{"formula": "ordered AlGaMg₀.₅Zn₀.₅O₄", "sg": "Imm2, No. 44", "xc": "PBEsol", "B0 [GPa]": 188}